Simulation summary

According to DD-PBE0 on HSE06 geometries, a scandium-on-gallium substitution adjacent to a calcium-on-gallium substitution in wurtzite gallium nitride in P63mc (charge +1, spin 1, about Cs symmetry, nucleus: Ca with 5 N at 2.20 to 2.92 Å, part of the defect, 2.25 Å from the atom with the most spin) has a ⁴³Ca nuclear quadrupole coupling constant of -3.02 MHz and a local spin population from Voronoi analysis of 0.083 electrons.
According to PBEsol on HSE06 geometries, the copper interstitial adjacent to a calcium-on-hafnium substitution in monoclinic hafnium oxide (charge 0, spin 1/2, about C1 symmetry, nucleus: Ca with 7 O at 2.19 to 2.40 Å and 1 Cu at 2.52 Å, part of the defect, 2.52 Å from the atom with the most spin) has a ⁴³Ca nuclear quadrupole coupling constant of 1.30 MHz and a local spin population from Voronoi analysis of -0.003 electrons.
At the DD-PBE0 on HSE06 geometries level, a calcium-on-aluminum substitution adjacent to a calcium-on-aluminum substitution in α-alumina (charge -1, spin 1/2, about C1 symmetry, nucleus: Ca with 6 O at 2.08 to 2.34 Å, part of the defect, 2.12 Å from the atom with the most spin) shows a ⁴³Ca nuclear quadrupole coupling constant of -4.94 MHz and a local spin population from Voronoi analysis of 0.017 electrons.
According to r2SCAN on HSE06 geometries, a silicon-on-zirconium substitution adjacent to a calcium-on-zirconium substitution in baddeleyite (zirconia) (charge -1, spin 1/2, about C1 symmetry, nucleus: Ca with 7 O at 2.19 to 2.61 Å, part of the defect, 4.69 Å from the atom with the most spin) (remark: this charge is never the stable one) has a ⁴³Ca nuclear quadrupole coupling constant of -5.23 MHz and a local spin population from Voronoi analysis of 0.006 electrons.